Within DFT (r2SCAN), ZrAl3 (I4/mmm) (D023 structure, in tension along [001], other stresses relaxed) (remark: past the first instability in r2SCAN) is found to have a length of the most stretched Al–Al bond at 15% tensile strain of 3.273 Å, a length of the most stretched Al–Al bond at 17.5% tensile strain of 3.355 Å, a length of the most stretched Al–Al bond at 20% tensile strain of 3.445 Å and a length of the most stretched Al–Al bond at 22.5% tensile strain of 3.631 Å.